Simulation summary

a-InZnO (In:Zn = 5:1), In atom (bonded to 6 O; 3.11 Å from the defect) at interstitial H (charge +1; as a hydroxyl; nearest metals In at 2.4 Å, In at 2.6 Å, Zn at 2.8 Å, In at 2.8 Å and In at 2.8 Å)
functional: r2SCAN meta-GGA
remark: not checked against measurements; a learned potential made the glass; without the cell's charged background, about 0.2 eV higher per unit of positive charge; with the core hole its sign may differ
initial-state contribution to the In 1s binding energy shift from the average over In atoms in the defect-free film: -0.02 eV
initial-state chemical shift of the In 1s XPS binding energy from the same atom's defect-free value: 0.06 eV

a-InGaO (In:Ga = 3:1), In atom (bonded to 6 O; 3.60 Å from the defect) at interstitial H (charge +1; as a hydroxyl; nearest metals In at 2.6 Å, In at 2.6 Å, In at 2.6 Å, In at 2.8 Å and In at 3.2 Å)
functional: r2SCAN meta-GGA
remark: not checked against measurements; a learned potential made the glass; includes a lasting rearrangement of the glass; without the cell's charged background, about 0.2 eV higher per unit of positive charge; with the core hole its sign may differ
initial-state contribution to the In 1s binding energy shift from the average over In atoms in the defect-free film: 0.06 eV
initial-state chemical shift of the In 1s XPS binding energy from the same atom's defect-free value: 0.14 eV

amorphous In-Ga oxide (In:Ga = 1:5), In atom (bonded to 5 O; 3.13 Å from the defect) at interstitial H (charge +1; as a hydroxyl; nearest metals Ga at 2.3 Å, Ga at 2.5 Å, Ga at 2.7 Å, In at 2.9 Å and In at 3.1 Å)
functional: r2SCAN meta-GGA
remark: not checked against measurements; a learned potential made the glass; without the cell's charged background, about 0.2 eV higher per unit of positive charge; with the core hole its sign may differ
initial-state contribution to the In 1s binding energy shift from the average over In atoms in the defect-free film: 0.48 eV
initial-state chemical shift of the In 1s XPS binding energy from the same atom's defect-free value: 0.36 eV

a-InGaO (In:Ga = 2:1), In atom (bonded to 5 O; to 6 O without the defect; 2.61 Å from the defect) at an O vacancy holding two H (charge +2; as one H on metal and a hydroxyl; the missing O was bonded to 1 In and 2 Ga; nearest metals Ga at 1.8 Å, Ga at 2.0 Å, In at 2.6 Å, In at 3.3 Å and In at 3.3 Å)
functional: r2SCAN meta-GGA
remark: not checked against measurements; a learned potential made the glass; includes a lasting rearrangement of the glass; without the cell's charged background, about 0.2 eV higher per unit of positive charge; with the core hole its sign may differ
initial-state contribution to the In 1s binding energy shift from the average over In atoms in the defect-free film: 0.51 eV
initial-state chemical shift of the In 1s XPS binding energy from the same atom's defect-free value: 0.15 eV